Calculated properties

- Zr6Cr7 in C2/m: DFT (r2SCAN) Zr 4d partial density of states at the Fermi level per eV per Zr atom 0.93, Cr 3d partial density of states at the Fermi level per eV per Cr atom 0.59
- K4U3TiS8 in R-3m: r2SCAN+rVV10 U 6d partial density of states at the Fermi level per eV per U atom 0.18, U 5f partial density of states at the Fermi level per eV per U atom 0.54, Ti 3d partial density of states at the Fermi level per eV per Ti atom 0.57, S 3p partial density of states at the Fermi level per eV per S atom 0.043
- Al₇Fe₅Y in Imm2: DFT (r2SCAN) Y 4d partial density of states at the Fermi level per eV per Y atom 0.52, Fe 3d partial density of states at the Fermi level per eV per Fe atom 0.58, Al 3p partial density of states at the Fermi level per eV per Al atom 0.17
- Nb4SnGeB2 in P-6m2: DFT (r2SCAN) Nb 4d partial density of states at the Fermi level per eV per Nb atom 0.83, Sn 5s partial density of states at the Fermi level per eV per Sn atom 0.014, Sn 5p partial density of states at the Fermi level per eV per Sn atom 0.23, Ge 4s partial density of states at the Fermi level per eV per Ge atom 0.006, Ge 4p partial density of states at the Fermi level per eV per Ge atom 0.39, B 2p partial density of states at the Fermi level per eV per B atom 0.076
- TaNi8Rh6 in P-1: DFT (r2SCAN) Ta 5d partial density of states at the Fermi level per eV per Ta atom 0.29, Ni 3d partial density of states at the Fermi level per eV per Ni atom 1.00, Rh 4d partial density of states at the Fermi level per eV per Rh atom 0.83
- BiAg₂La₅ in I4/mcm: DFT (r2SCAN) La 5d partial density of states at the Fermi level per eV per La atom 1.20, La 4f partial density of states at the Fermi level per eV per La atom 0.11, Ag 4d partial density of states at the Fermi level per eV per Ag atom 0.081, Bi 6s partial density of states at the Fermi level per eV per Bi atom 0.031, Bi 6p partial density of states at the Fermi level per eV per Bi atom 0.15
- Pd₄Yb₃ in R3̄: DFT (r2SCAN) Yb 5d partial density of states at the Fermi level per eV per Yb atom 0.37, Yb 4f partial density of states at the Fermi level per eV per Yb atom 4.21, Pd 4d partial density of states at the Fermi level per eV per Pd atom 0.15
- Al₈Cu₄Y in I4/mmm: DFT (r2SCAN) Y 4d partial density of states at the Fermi level per eV per Y atom 0.58, Cu 3d partial density of states at the Fermi level per eV per Cu atom 0.067, Al 3p partial density of states at the Fermi level per eV per Al atom 0.18
- Ga₂CrTi₆ in P6̄2m: DFT (r2SCAN) Ti 3d partial density of states at the Fermi level per eV per Ti atom 0.71, Cr 3d partial density of states at the Fermi level per eV per Cr atom 0.20, Ga 4s partial density of states at the Fermi level per eV per Ga atom 0.011, Ga 4p partial density of states at the Fermi level per eV per Ga atom 0.20
- ZnSn3Sb4 in R3m: r2SCAN+rVV10 Zn 3d partial density of states at the Fermi level per eV per Zn atom 0.016, Sn 5s partial density of states at the Fermi level per eV per Sn atom 0.054, Sn 5p partial density of states at the Fermi level per eV per Sn atom 0.079, Sb 5s partial density of states at the Fermi level per eV per Sb atom 0.020, Sb 5p partial density of states at the Fermi level per eV per Sb atom 0.19
- ZnAuCa₃ in C2/m: DFT (r2SCAN) Ca 3d partial density of states at the Fermi level per eV per Ca atom 0.62, Au 5d partial density of states at the Fermi level per eV per Au atom 0.030, Zn 3d partial density of states at the Fermi level per eV per Zn atom 0.006
- Ga₄PdIr₃Y₂ in P4̄m2: DFT (r2SCAN) Y 4d partial density of states at the Fermi level per eV per Y atom 0.59, Ir 5d partial density of states at the Fermi level per eV per Ir atom 0.44, Pd 4d partial density of states at the Fermi level per eV per Pd atom 0.13, Ga 4s partial density of states at the Fermi level per eV per Ga atom 0.053, Ga 4p partial density of states at the Fermi level per eV per Ga atom 0.36